Task: estimate the RPBE result for a 5-atom Al cluster on bare TiN(111), ending in Ti (lowest form found, unreacted with the surface) (remark: the same calculation in r2SCAN+rVV10 missed its lab check; a larger cell may hold a lower, longer shape; the program warned about an electronic state; the slab's magnetism may be an artefact).
Answer: binding energy per atom against isolated adatoms (positive if bound) 0.51 eV and energy to detach one atom as an isolated adatom 0.94 eV

Task: estimate the scalar-relativistic r2SCAN result for an isolated pair of neutral Zn and Sr atoms (lowest electronic state found).
Answer: highest occupied orbital energy (0.6 Å apart) -3.51 eV, highest occupied orbital energy (0.7 Å apart) -3.34 eV, highest occupied orbital energy (0.8 Å apart) -3.28 eV, highest occupied orbital energy (0.9 Å apart) -3.30 eV, highest occupied orbital energy (1 Å apart) -3.33 eV and highest occupied orbital energy (1.1 Å apart) -3.34 eV

Task: estimate the r2SCAN+rVV10 result for a 4-layer stack of WS2 in AbA BaB AcA CaC stacking (sites lettered from the bottom, anions in capitals) (remark: not checked against measurements).
Answer: interlayer binding energy (per interface) 22.48 meV/Å², electrostatic potential step (vacuum above minus below) -54.8 mV and out-of-plane 2D polarization (positive upward) -0.485 pC/m

Task: estimate the DFT-LDA result for magnesium- and vanadium-codoped wurtzite AlN, with 16.7% and 8.33% of cation sites occupied, respectively (zero stress, single Al₃₆Mg₈V₄N₄₈ SQS, homogeneous polarization switching via the nonpolar h-BN-like phase) (remark: not checked against measurements).
Answer: switching barrier 113.3 meV per formula unit, energy of the reversed state relative to the start, with the dopants left in place 6.6 meV per formula unit and spontaneous polarization (half the charge switched along c) 132.0 μC/cm²

Q: What does transition-state theory on PBEsol give for a single Rh adatom at a B step (with a triangular microfacet), with Ag in every second site of its edge, of Rh(111) (remark: the same calculation in r2SCAN+rVV10 missed its lab check on barriers; the adatom is metastable, as it's lower once it enters or rearranges the surface; the added element's arrangement is assumed)?
A: The rate per path of hopping along the step's foot (25 °C) is 3.0 s⁻¹, the rate per path of hopping along the step's foot (100 °C) is 720 s⁻¹, the rate per path of hopping along the step's foot (250 °C) is 370000 s⁻¹ and the rate per path of hopping along the step's foot (400 °C) is 1.2e+07 s⁻¹.

Q: What does ωB97M-V//ωB97X-D3(BJ) give for the gas-phase dissociative ionization e⁻ + RuH2F → RuHF + H⁺ + 2 e⁻ (remark: not checked against measurements; a species has a lower, rearranged form; a ground state's spin is unsure)?
A: The thermochemical threshold energy at 0 K is 15.90 eV.

Q: What does r2SCAN meta-GGA give for P₃Pd₃Sr₂ (space group Immm) (r2SCAN-relaxed structure, a < b < c)?
A: The ballistic conductance per area (across the (001) plane) is 0.153 ×10¹⁵ S/m², the ballistic conductance per area (across the (100) plane) is 0.306 ×10¹⁵ S/m², the ballistic conductance per area (across the (010) plane) is 0.289 ×10¹⁵ S/m², the ballistic conductance per area (across the (110) plane) is 0.327 ×10¹⁵ S/m², the ballistic conductance per area (across the (101) plane) is 0.306 ×10¹⁵ S/m² and the ballistic conductance per area (across the (011) plane) is 0.288 ×10¹⁵ S/m².

Q: What does HSE06 hybrid DFT give for the aluminum-nitrogen pair (Al_Ga–Nᵢ) in wurtzite gallium nitride (space group P6₃mc) (charge +1, spin 1, about Cs symmetry, nucleus: Ga with 4 N at 1.92 to 1.95 Å, 4.56 Å from the atom with the most spin, mean of 2 alike) (remark: the isotropic part lacks core polarization)?
A: The isotropic ⁶⁹Ga hyperfine coupling a is 5.63 MHz and the axial ⁶⁹Ga hyperfine coupling b (A∥ = a + 2b) is 0.90 MHz.

Q: What does RPBE//rev-vdW-DF2 give for the reaction RuCp2* → Ru(cyclo[CCHCHCHCH])(Cp)* + H* on Ru(0001) precovered with 10.1 H per nm² (A = 1.59 nm²) (remark: the search may have missed a lower arrangement of the layer; the reactant is unbound in this method, so this means little)?
A: The activation barrier from the adsorbed reactant is 0.19 eV.

Task: estimate the r2SCAN meta-GGA result for W(110) (A2, bcc) with a thin melt-quenched TaN cap (44×10¹⁴ atoms/cm² in the layer, 2-sample average, 114 Å² lateral cell) (remark: a learned potential made the layer).
Answer: mean W-N bond length between added atoms and the substrate 2.14 Å and mean W-Ta bond length between added atoms and the substrate 3.01 Å

Task: estimate the PBEsol + transition-state theory with r2SCAN vibrations result for a zirconium interstitial (Zrᵢ) in zirconium disilicide (space group Cmcm) (remark: the same calculation in r2SCAN missed its lab check on diffusion in compounds; a lower path may exist).
Answer: log10 of the defect's own diffusion coefficient in cm²/s at 300 °C (along a) -7.1

Q: What does rev-vdW-DF2//r2SCAN+rVV10 give for SiH₂Cl₂ on a free-standing MoS₂ monolayer (molecularly adsorbed at 0.72 per nm²) (remark: not checked against measurements)?
A: The adsorption energy (negative if bound) is -0.32 eV.

Q: What does a mean-field microkinetic model on RPBE//rev-vdW-DF2 (worse than guessing on published processes) give for thermal atomic layer deposition of Mo₃Si from MoOCl₄ followed by SiH₃N(CH₃)₂ on the Si-terminated Mo₃Si(110) surface (doses: 10 Pa for 2 s then 100 Pa for 10 s, with 5 s purges) (remark: this model missed its lab check; some by-products' volatility is assumed; saturation is unsure, as dense layers rebuild the surface; no growth of Mo3Si, with solid SiO2 favoured; that may be false, as this functional puts deposition too far uphill; the amount may depend on the film's assumed reach; the cycles swing, perhaps falsely, and their mean is taken)?
A: The net Mo growth per cycle (100 °C) is -0.12 atoms/nm² and the net Si growth per cycle (100 °C) is 0.17 atoms/nm².

Q: What does ωB97M-V//ωB97X-D3(BJ) give for the formation of CH₃Si(CH₃)₂SiH₂Cl from SiCl(CH₃)₃ and SiH₂ via gas-phase insertion?
A: The reaction enthalpy at 298 K is -190.4 kJ/mol, the Gibbs energy of reaction at 100 °C and 1 bar is -135.8 kJ/mol, the Gibbs energy of reaction at 200 °C and 1 bar is -120.4 kJ/mol, the Gibbs energy of reaction at 300 °C and 1 bar is -105.0 kJ/mol and the Gibbs energy of reaction at 400 °C and 1 bar is -89.6 kJ/mol.

Q: What does HSE06 on r2SCAN+rVV10 geometries give for hexagonal wurtzite ZnO (ε = +2% (biaxial), (0001) film, collective wurtzite-to-wurtzite inversion via the layered-hexagonal geometry)?
A: The calculated band gap (at the transition state) is 2.86 eV.

Q: What does harmonic transition-state theory on r2SCAN+rVV10//rev-vdW-DF2 give for CH₃C(O)₂CHC(CH₃)O(ads) → CH₃C(O)₂CHC(CH₂)O(ads) + H(ads) on the Mo(111) surface (remark: the same calculation in rev-vdW-DF2 missed its lab check on barriers)?
A: The log10 of the forward rate constant in s⁻¹ (200 °C) is 11.6, the log10 of the forward rate constant in s⁻¹ (300 °C) is 11.8, the log10 of the forward rate constant in s⁻¹ (400 °C) is 11.9 and the log10 of the backward rate constant in s⁻¹ (300 °C, per site at unit coverages) is 7.4.

Q: What does r2SCAN meta-GGA give for a Zn atom (bonded to 4 O; 3.70 Å from the defect) at an O vacancy (charge +2; the missing O was bonded to 2 In and 2 Zn; nearest metals Zn at 1.9 Å, Zn at 2.3 Å, In at 2.3 Å, In at 3.0 Å and Zn at 3.3 Å) in amorphous InGaZnO4 of low density (4.75 g/cm³) (remark: not checked against measurements; a learned potential made the glass; the structure isn't a minimum in HSE06; includes a lasting rearrangement of the glass; without the cell's charged background, about 0.2 eV higher per unit of positive charge; with the core hole its sign may differ)?
A: The initial-state Zn 1s binding-energy shift (relative to its element's mean in the defect-free film) is 0.39 eV and the initial-state Zn 1s binding-energy shift (relative to the same atom without the defect) is 0.11 eV.

Q: What does r2SCAN ΔSCF on r2SCAN+rVV10 geometries give for an O atom (in C7H6O; bonded to C, and to Si of the surface) of reacted benzaldehyde (inserted into a surface Si-O bond) on dried non-crystalline SiO₂ with strained, surface-exposed Si and free OH at an areal density of 1.4 nm⁻² (adsorbed at a surface density of 0.69 × 10¹⁴ per cm²) (remark: not checked against measurements; one small patch, and a learned potential made the glass; the surface is metastable, as it has a lower form; other products may be lower)?
A: The core-level O 1s binding-energy shift (relative to O bonded to C in gaseous benzaldehyde) is 0.57 eV, the initial-state part of the O 1s shift (relative to O bonded to C in gaseous benzaldehyde) is 0.76 eV and the final-state (screening) part of the O 1s shift (relative to O bonded to C in gaseous benzaldehyde) is -0.19 eV.

Q: What does B2GP-PLYP-D3(BJ)//ωB97X-D3(BJ) give for the gas-phase dissociative ionization e⁻ + Si(iPr)Cl3 → SiCl3 + iPr⁺ + 2 e⁻ (remark: not checked against measurements)?
A: The thermochemical threshold energy at 0 K is 11.02 eV.

Q: What does rev-vdW-DF2 give for the reaction AlH(N(CH3)2)2* → Al(N(CH3)2)2* + H* on Al/Sc-terminated Al3Sc(111)?
A: The Al-H distance in the transition state (breaking bond) is 1.99 Å, the magnitude of the transition state's imaginary frequency (rigid slab) is 313 cm-1, the net Bader charge on the adsorbate in the transition state is -0.78 e and the zero-point correction to the forward barrier is -0.10 eV.

Q: What does HSE06 + one-dimensional multiphonon theory give for interstitial Co in monoclinic HfO2 (space group P21/c) (net spin 1 μB at charge 0 and 0 μB at charge -1) (remark: a lower electronic state was found; such values missed their lab check badly, and real capture can be far faster)?
A: The direct multiphonon capture cross-section at 300 K (electron capture at charge 0) is 2.9e-16 cm², the direct multiphonon capture cross-section at 150 K (electron capture at charge 0) is 3.4e-16 cm², the direct multiphonon capture cross-section at 450 K (electron capture at charge 0) is 2.6e-16 cm², the direct multiphonon capture coefficient at 300 K (electron capture at charge 0) is 2.7e-09 cm³/s and the activation energy of the capture cross-section near 300 K (electron capture at charge 0) is -0.01 eV.

Q: What does scalar-relativistic ωB97M-V give for an isolated pair of neutral Ne and Na atoms (lowest electronic state found, relative to the separate atoms) (remark: not checked against measurements)?
A: The interaction energy (0.1 Å apart) is 8370.0 eV, the interaction energy (0.125 Å apart) is 5876.2 eV, the interaction energy (0.15 Å apart) is 4343.4 eV, the interaction energy (0.2 Å apart) is 2629.6 eV, the interaction energy (0.25 Å apart) is 1711.4 eV and the interaction energy (0.3 Å apart) is 1147.8 eV.

Task: estimate the CCSD(T)//ωB97X-D3(BJ) result for the gas-phase dissociative ionization e⁻ + AsMe2(NCO) → AsMe(NCO) + CH3⁺ + 2 e⁻ (remark: not checked against measurements).
Answer: thermochemical threshold energy at 0 K 12.53 eV

Task: estimate the transition-state theory on HSE06-D3(BJ)//r2SCAN+rVV10 result for the reaction RuEt(CO)2* + H2 → RuH(CO)2* + C2H6 (with further changes of bonds) on Si(100)-(2×1), with one H on each dimer atom, carrying the product of Si-H* + RuCpEt(CO)2 → Si-RuEt(CO)2* + CpH (A = 1.18 nm², P = 10 Pa) (remark: not checked against measurements; a lower path may exist; other bonds change too).
Answer: log10 of the reverse rate constant in s⁻¹ (250 °C) 4.7

Task: estimate the PBE0-D3(BJ) result for gaseous Si(NMe2)3(OEt).
Answer: dipole moment 0.94 D, HOMO energy -5.91 eV, calculated HOMO-LUMO gap 5.67 eV, zero-point energy 842.1 kJ/mol, standard entropy at 298 K 572 J/(mol K) and harmonic wavenumber of the strongest infrared band 1028 cm-1

Q: What does LC-ωPBE-D3(BJ)/SMD//B3LYP-D4 give for Si-F bond breaking in Si(OH)₃-F (etchant: NH₃, solvent: water) (3 additional explicit H₂O, etchant at 1 mol L⁻¹, associative reaction path) (remark: this method missed its lab check; the change with temperature is unreliable)?
A: The log10 of the Eyring rate per bond in s⁻¹ (80 °C, 1 mol/L of etchant) is 0.7.

Task: estimate the DFT-LDA result for monoclinic ZrO₂, space group P21/c (in-plane lattice fixed to the polar phase's (001) plane at +2% biaxial strain, most stable orientation of this phase) (remark: not checked against measurements).
Answer: energy relative to the polar Pca21 film -71.6 meV per formula unit

Task: estimate the r2SCAN+rVV10 on rescaled rev-vdW-DF2 geometries result for Ru in place of one Si atom 4.2 Å below the Si-terminated TaSi2(10-12) surface (remark: the same calculation in rev-vdW-DF2 missed its lab check on pure metals).
Answer: substitution energy (Ru taken from solid Ru, Si returned to solid Si) 1.76 eV

Q: What does GGA-PBEsol give for substitutional Bi on the Al site at the 1/2⟨110⟩ 60° dislocation in aluminum (space group Fm-3m) (b = 1/2⟨110⟩, line direction ⟨110⟩, slip plane (111), defect spacing of 8.5 Å along the line) (remark: the same calculation in r2SCAN missed its lab check)?
A: The binding energy to the dislocation (positive if they attract) is 0.73 eV.

Task: estimate the r2SCAN+rVV10 result for Se adatom on freestanding monolayer 1T-ZrSe₂ (remark: the carrier is lower when delocalised; one charge is never the lowest in HSE06 (negative U); such values missed their lab check).
Answer: transition level above valence band (0/-1) 1.37 eV, transition level below conduction band (0/-1) -0.53 eV, transition level relative to the vacuum level (0/-1) -4.62 eV, transition level above valence band (-1/-2) 0.66 eV, transition level below conduction band (-1/-2) 0.18 eV and transition level relative to the vacuum level (-1/-2) -5.33 eV

Task: estimate the ωB97X-D3(BJ) result for the formation of Ru(CH₂CHCHCH₂)(SiH₂Cl)Cl(CO)₂ from Ru(CH₂CHCHCH₂)(CO)₂ and SiH₂Cl₂ by gas-phase oxidative addition.
Answer: reaction entropy at 298 K and 1 bar -184.7 J/(mol K) and zero-point contribution to the reaction enthalpy 7.0 kJ/mol

Task: estimate the CCSD(T)//ωB97X-D3(BJ) result for the gas-phase dissociative electron attachment e⁻ + Ga(OMe)3 → Ga(OMe)2 + OCH3⁻ (remark: not checked against measurements).
Answer: thermochemical threshold energy at 0 K 2.35 eV